Simulation summary

RhTe2 in No. 166 | r2SCAN, from the optical spectrum | free-carrier plasma energy 4.16 eV
Sc7O2N5 in No. 12, wavelength: 633, thickness: 10 | PBEsol, from the optical spectrum | free-carrier plasma energy 4.79 eV
Sr7LaSi16 in No. 191 | r2SCAN+rVV10, from the optical spectrum | free-carrier plasma energy 4.69 eV
Mg14GeO13 in No. 166 | r2SCAN, from the optical spectrum | free-carrier plasma energy 3.17 eV
TaCrGe in No. 189, wavelength: 633, thickness: 10 | PBEsol, from the optical spectrum | free-carrier plasma energy 1.84 eV
MgHf3N4 in No. 221, wavelength: 633, thickness: 10 | r2SCAN, from the optical spectrum | free-carrier plasma energy 6.70 eV
K3BaBi4O12 in No. 229 | r2SCAN+rVV10, from the optical spectrum | free-carrier plasma energy 3.16 eV
Mg3Zr4N7 in I4/mmm | r2SCAN+rVV10, from the optical spectrum | free-carrier plasma energy 3.75 eV
Ho2Fe3Si5 in No. 128, wavelength: 250, thickness: 10 | r2SCAN, from the optical spectrum | free-carrier plasma energy 1.27 eV
Li7MgTe2 in R3m | r2SCAN+rVV10, from the optical spectrum | free-carrier plasma energy 2.64 eV
Hf4CN3 in No. 186 | r2SCAN, from the optical spectrum | free-carrier plasma energy 3.87 eV
AgCuZnAlS4 in No. 82, wavelength: 1064, thickness: 10 | r2SCAN+rVV10, from the optical spectrum | free-carrier plasma energy 1.58 eV